Calculated properties

compound  symmetry  case  theory  formation energy from the elements [eV per atom]
cubic perovskite lead hafnium oxide  -  relaxed from Pm-3m  GGA-PBEsol  -2.6
yttrium orthoscandate  R32  -  LDA  -4.1
Ge1 O4 Si1  P-6m2  -  r²SCAN  -2.3
Au12 Sb1 Sn3  Pmm2  -  MACE-MPA-0 (machine-learned potential)  0.0